When gaseous SiI2 (name: diiodosilylene) is calculated with binary-encounter-Bethe (BEB) theory on G0W0 levels//ωB97X-D3(BJ) (remark: not checked against measurements), the electron energy at the ionization cross section maximum is 51 eV.